Simulation summary

[DFT (PBEsol)] K2Mg2PSb in P4mm: elastic stiffness constant C33 = 42.66 GPa, elastic stiffness constant C44 = 13.41 GPa, ν (Hill average) = 0.231, speed of sound (longitudinal, polycrystalline) = 4.331 km/s, isotropic aggregate V_S = 2.562 km/s, Debye temperature from elastic constants = 279.5 K
[B3PW91] YHBr2 in P63/mmc, +1.2% biaxial strain in the (0001) plane: computed lowest direct bandgap = 4.928 eV
[HSE06 hybrid DFT] Al4GeHfO10 in Amm2, no. 38: maximum first-shell bond length around aluminum = 2.197 Å
[DFT (PBEsol)] CoPtCu10 in C2/m, no. 12: PtCu5–CoCu5 mixing energy (Cmmm endmembers as reference) = 8.273 meV/atom, ν (Hill average) = 0.344, speed of sound (longitudinal, polycrystalline) = 4.996 km/s, isotropic aggregate V_S = 2.438 km/s, Debye temperature from elastic constants = 360.0 K
[HISS] Ti2Ru in Cmcm, no. 63: density of electronic states g(E) within roughly 0.2 eV on either side of the Fermi level = 0.516 states/eV per atom
[LAK] CdAl4N4Te in R3m, no. 160: density of electronic states g(E) within roughly 0.2 eV on either side of the Fermi level = 0.122 states/eV per atom
[HSE06 hybrid DFT] Lu2In in P6_3/mmc, no. 194, at the lattice parameters of Y2In: computed electronic band gap = 0.00 eV
[DFT (PBEsol)] ScInN2 in Pmm2, no. 25: bulk modulus B_0 = 194 GPa
[r2SCAN meta-GGA] CuBS2 in I-42d, no. 122, -1% uniaxial deformation along [110]: static dielectric constant ε_0 = 9.1
[HSE06 hybrid DFT] Pt5PdGe2Si in Amm2: computed electronic band gap = 0.00 eV
[DFT (PBEsol)] Na2GeN2 in I4/mmm, no. 139, -1.5% biaxial strain parallel to (100) (remark: without LO-TO splitting): top zone-centre optical mode = 972 1/cm
[WC] HfV2SiC4 in P3m1, no. 156: average volume per atom = 12.1 Å^3/atom
[r2SCAN meta-GGA] Cu2CdGeSe3Te in Cm, no. 8, -1% uniaxial deformation along [010]: strain energy E_s = 0.512 meV/atom, applied uniaxial stress (σ > 0 for tension) = -0.672 GPa
[HSE06 hybrid DFT] In4AlPAs4 in Imm2, no. 44, under 3 GPa: computed lowest direct bandgap = 1.210 eV
[DFT-LDA] Cs2O8IBr in I-4m2, no. 119, +0.5% biaxial strain parallel to (001): average volume per atom = 19.8 Å^3/atom
[SOGGA] Hg2Mg4S3Se3 in P3m1, no. 156: lowest Γ-point phonon frequency excluding acoustic modes (imaginary reported as negative) = 19.50 1/cm
[HSEsol+SOC] Mg6In2N in Fm-3m, no. 225: average volume per atom = 18.9 Å^3/atom
[r2SCAN+D3(BJ)] ScAlN2 in P4/nmm, no. 129: ΔE_f = -1.79 eV per atom
[DFT (PBEsol)] LiLu2O3H in Immm, no. 71, at the lattice parameters of LiLa2O3H: lowest Γ-point phonon frequency excluding acoustic modes (imaginary reported as negative) = -248.4 1/cm
[WC] Hf2Pt3Al in R-3m: density of electronic states g(E) within roughly 0.2 eV on either side of the Fermi level = 0.904 states/eV per atom
[r2SCAN+rVV10] SnMgSe2 in P63mc, -0.8% uniaxial strain along [1-100] (remark: without LO-TO splitting): top zone-centre optical mode = 307 1/cm
[DFT (PBEsol)] CaZrHf2O7 in C2, no. 5, -1% biaxial strain parallel to (001): strain energy E_s = 1.811 meV/atom, ⟨σ_∥⟩ (tension positive) = -1.919 GPa
[HISS] TaWC in Cm, no. 8: density of electronic states g(E) within roughly 0.2 eV on either side of the Fermi level = 0.270 states/eV per atom
[DFT (PBEsol)] Mg2Pb3S3Se2 in R-3m: harmonic mean of the directional hole effective masses = 0.231 m_e